Simulation summary

DFT-r2SCAN gives MnAuCuAl (F-43m, cubic) a density of electronic states g(E) within roughly 0.2 eV on either side of the Fermi level of 0.319 states/eV per atom, an avg. Fermi velocity vF of 8.276 10⁵ m/s, a spin polarization ratio near the Fermi energy of -18.83 % and a maximum local spin moment of 3.900 μ_B.